Simulation summary

| Compound | Symmetry | System | Functional | Surface energy σ [J m⁻²] |
|---|---|---|---|---|
| WLiSbO6 | Pbcn | (110) slab, terminated by LiO over O | r²SCAN | 0.95 |
| CoNb2O6 | Pbcn | (110) surface, ending in O over O and CoNb | r2SCAN+U | 1.05 |
| C5H6N3NaO7 | P21/m | (101) slab, terminated by Na over H2N | r2SCAN+rVV10 | 0.20 |
| AgTlO2 | R-3m | (0001) slab, terminated by half a layer of Ag over O | r²SCAN | 1.06 |
| skutterudite IrAs3 | - | (310) slab, terminated by half a layer of Ir over As | r²SCAN | 1.47 |
| SnP2O3Cl8 | P-1 | (001) slab, terminated by half a layer of Cl over half a layer of Cl and P | r2SCAN+rVV10 | 0.11 |
| BaSbSe2F | P-1 | (001) slab, terminated by Se over Sb2Se | r2SCAN+rVV10 | 0.17 |
| LaAgSb2 | P4/nmm | (001) surface, ending in half a plane of Sb over La | r2SCAN+rVV10 | 1.07 |
| 3R-NiAgO2 | R-3m | (01-12) slab, terminated by O over AgNi | r²SCAN | 0.70 |
| aluminium cyclohexaphosphate (AlP3O9) | - | (100) slab, terminated by 2 O over Al | r²SCAN | 0.69 |
| CaSbSe2F | P4/nmm | (001) slab, terminated by Se over Sb | r2SCAN+rVV10 | 0.23 |
| FeMn2Ge | F-43m | (110) slab, terminated by FeMn2Ge over FeMn2Ge | r²SCAN | 1.49 |
| GaPtO2 | R-3m | (10-11) slab, terminated by half a layer of Ga over O | r²SCAN | 2.05 |
| Y3RbF10 | Fm-3m | (110) slab, terminated by F (out of 5 F) over 2 F, 2 Y, 4 F (out of 5 F) and Rb2Y2F6 | r²SCAN | 0.65 |
| Mn3Ge5 | P-4n2 | (100) slab, terminated by Ge (out of 3 Ge) over Ge, Ge, 2 Ge (out of 3 Ge), 6 Mn and 3 Ge | r²SCAN | 1.11 |
| VCsF4 | P2/c | (010) slab, terminated by Cs over Cs and 4 F | r2SCAN+U | 0.37 |